- α-quartz SiO2 [P3221], Al on Si's site next to As on Si's site, charge +1, spin 1/2, about C1 symmetry, nucleus: O with 1 Si at 1.61 Å and 1 Al at 1.70 Å, 2.72 Å from the atom with the most spin: DD-PBE0 on HSE06 geometries (remark: HSE06, which gave the structure, may spread the hole too far) isotropic ¹⁷O HFCC -11.6 MHz, oxygen-17 anisotropic hyperfine constant b, defined by A∥ = a + 2b -8.52 MHz, eQV_zz/h at the ¹⁷O nucleus -3.81 MHz, atomic spin population (Voronoi partitioning) 0.045 electrons